{"formula": "Mo6PtRh", "sg": "Pm-3", "xc": "PET-OMAD-S (machine-learned potential)", "compression modulus [GPa]": 265}
{"formula": "monoclinic MgLi2SiSSe3", "sg": "Cm", "xc": "DFT (PBEsol)", "compression modulus [GPa]": 39}
{"formula": "AgCuZnAl", "sg": "P4mm", "xc": "DFT (PBEsol)", "compression modulus [GPa]": 124}
{"formula": "rhombohedral LaPtSi2", "sg": "R-3m", "xc": "DFT (PBEsol)", "compression modulus [GPa]": 123}
{"formula": "FeAuBi3", "sg": "P21/m", "xc": "PET-OMat-S (machine-learned potential)", "compression modulus [GPa]": 47}
{"formula": "hexagonal AgBaAs", "sg": "P-6m2", "xc": "PET-OMAD-S (machine-learned potential)", "compression modulus [GPa]": 49}
{"formula": "Mg2CdZn2Se5", "sg": "Imm2", "xc": "DFT (PBEsol)", "compression modulus [GPa]": 55}
{"formula": "rhombohedral Ga2Al5N7", "sg": "R3m", "xc": "PET-OMat-S+D3(BJ) (machine-learned potential)", "compression modulus [GPa]": 192}
{"formula": "triclinic Sr4Au4InAg3", "sg": "P1", "xc": "DFT (r2SCAN)", "compression modulus [GPa]": 55}
{"formula": "rhombohedral TiFeCo3Au", "sg": "R3m", "xc": "EAM (force field)", "compression modulus [GPa]": 176}
{"formula": "cubic LaYGaAl", "sg": "F-43m", "xc": "PET-OMAD-S (machine-learned potential)", "compression modulus [GPa]": 59}
{"formula": "tetragonal HgSnAs2", "sg": "I-42d", "xc": "PET-OMat-S (machine-learned potential)", "compression modulus [GPa]": 46}
{"formula": "cubic ScAgPdIn", "sg": "F-43m", "xc": "DFT (PBEsol)", "compression modulus [GPa]": 118}
{"formula": "orthorhombic ordered Zr0.5Ti0.5Si", "sg": "Amm2", "xc": "PET-MAD-S 1.6 (machine-learned potential)", "compression modulus [GPa]": 135}
{"formula": "trigonal MgThBr6", "sg": "P-31m", "xc": "HSE06+D3(BJ)", "compression modulus [GPa]": 14}
{"formula": "orthorhombic WTiNb2C4", "sg": "Pmm2", "xc": "SevenNet-0 (machine-learned potential)", "compression modulus [GPa]": 290}
{"formula": "orthorhombic MoPdGeSi", "sg": "Pmn21", "xc": "DFT (PBEsol)", "compression modulus [GPa]": 179}
{"formula": "tetragonal Pd2AuAl3", "sg": "P4/mmm", "xc": "DFT (PBEsol)", "compression modulus [GPa]": 161}
{"formula": "CuHg2GaTeSe2S", "sg": "P1", "xc": "PET-OMat-S (machine-learned potential)", "compression modulus [GPa]": 48}
{"formula": "monoclinic MgV2I6", "sg": "C2/m", "xc": "rVV10", "compression modulus [GPa]": 22}
{"formula": "tetragonal magnesium gallium selenide (MgGa2Se4)", "sg": "I-42m", "xc": "PET-OMat-S (machine-learned potential)", "compression modulus [GPa]": 35}
{"formula": "NaK3Br4", "sg": "Cmmm", "xc": "DFT (PBEsol)", "compression modulus [GPa]": 17}
{"formula": "rhombohedral CdHg6Se7", "sg": "R3m", "xc": "PET-MAD-S 1.6 (machine-learned potential)", "compression modulus [GPa]": 46}
{"formula": "monoclinic In3GaBNP4", "sg": "Cm", "xc": "PET-OMAD-S (machine-learned potential)", "compression modulus [GPa]": 86}